* tetragonal titanium trialuminide [I4/mmm], site-exchange disorder, D022 structure, long-range order parameter 0.89, where 1 is ordered and 0 random, begun with parallel moments: LDA on PBEsol geometries (remark: relaxed without spin) average local moment magnitude 0.00 μB, maximum magnitude of the on-site magnetic moment 0.00 μB